Computed values

Compound	Space group	System	Theory	Result
Nb<sub>2</sub>CSb	P6<sub>3</sub>/mmc	lattice parameters set to Hf<sub>2</sub>CSb values	HSE06 hybrid DFT	density of states within about 0.2 eV of the Fermi level 0.560 states/eV per atom
Y<sub>3</sub>C	R-3m	-	DFT-LDA	density of states within about 0.2 eV of the Fermi level 1.043 states/eV per atom; mean Fermi velocity 1.985 10⁵ m/s